compound, symmetry, system, theory, result
IrBiS, Pca21, "Sn substituting for Bi, 1 in 8", DFT (r2SCAN), cell parameter a 6.184 Å; cell parameter along the b axis 6.157 Å; cell parameter along the c axis 6.192 Å; mean dopant–neighbour distance over the 4 closest atoms 2.650 Å; relative change in mean atomic volume -0.743 %
K2PtCl6-type Rb2HfCl6, -, "scandium-on-hafnium substitution, 1-in-4 replacement", DFT (r2SCAN), cell parameter a 10.16 Å; mean dopant–neighbour distance over the 6 closest atoms 2.478 Å; relative change in mean atomic volume -0.796 %